Computed values

DFT-r2SCAN gives SrIr2In5 in Immm (remark: metallic, and in good metals electrons carry most of the heat) a B/G ratio of 2.55, a P-wave velocity VP of 3.41 km/s, a S-wave velocity VS of 1.73 km/s, a vm of 1.94 km/s, a Debye temp. of 202 K and a minimum lattice contribution to the thermal conductivity of 0.47 W/(m K).

DFT-r2SCAN predicts that Y8Pd2Cu in C2/m has an average volume of yttrium atoms by Bader partitioning of 22.1 Å³, an average volume of palladium atoms by Bader partitioning of 38.8 Å³ and an average volume of copper atoms by Bader partitioning of 37.7 Å³.

DFT-r2SCAN predicts that Sr2Pt3Al4Si in P-4m2 has a total DOS at the Fermi energy calculated with SOC of 0.43 per eV per atom.

DFT-r2SCAN predicts that BaLa2NbN4 in Cmcm has a closest Nb–N contact distance of 1.90 angstrom, a closest La–N contact distance of 2.51 angstrom and a closest Ba–N contact distance of 3.03 angstrom.

DFT-r2SCAN gives BaCdIO6 in P312 a m(Cd) of 0.08 μ_B and a m(O) of 0.15 μ_B.

DFT-HSE06 predicts that Tl3La2BiS6 in C2/m has a computed minimum direct band gap of 2.45 eV, a bandgap calculated with spin–orbit coupling (SOC) of 1.44 eV and a computed minimum direct band gap with spin-orbit coupling of 2.02 eV.

r2SCAN+rVV10 gives MgAsS3 in C2/m an average partial charge on magnesium by Bader partitioning of 1.69 e, an average partial charge on arsenic by Bader partitioning of 0.94 e and an average partial charge on sulfur by Bader partitioning of -0.88 e.

DFT-r2SCAN predicts that Sr4Ce3NpN8 in R-3m has a depth of the opposite-spin VBM below the overall VBM of 0.97 eV and an opposite-spin conduction band edge above the CBM of 0.06 eV.

r2SCAN with spin–orbit coupling gives BaHg(SeO4)2 in R-3 a valence-band spin splitting of 0.00 meV, a valence-band spin-splitting coefficient α of 0.00 eV Å, a conduction band spin-splitting energy of 0.00 meV and a spin-splitting coefficient αCB of 0.00 eV Å.

DFT-r2SCAN gives ordered Mg0.75Zn0.25Pd in I4/mmm (remark: elastically unstable) a density ρ of 7.72 g/cc.

DFT-HSE06 predicts that TlVO(SO4)2 in P212121 has a computed E_gap of 2.7 eV.

DFT-r2SCAN gives Cu3Au5 in P4/mmm a volume of 15 A^3/atom.

DFT-r2SCAN predicts that ordered CuTe0.5Se0.5S in Cmc21 has a heat of formation of -0.1 eV per atom.

DFT-r2SCAN gives Zn2SiS4 in I-42m a zinc electric field gradient (Vzz) of 0.76 ×10²¹ V/m², a ηQ(Zn) of 0.00, a magnitude of the Zn quadrupole coupling constant of 2.23 MHz, a position of the highest-frequency peak in the zinc NQR spectrum of 0.669 MHz, a silicon electric field gradient (Vzz) of 0.31 ×10²¹ V/m² and a ηQ(Si) of 0.00.

r2SCAN+rVV10 predicts that Ca2Y3Te6 in C2/m has a density of states at the Fermi energy of 0.27 per eV per atom.

r2SCAN+U predicts that Cs3WF6 in P4/mnc has a computed E_gap of 3.0 eV.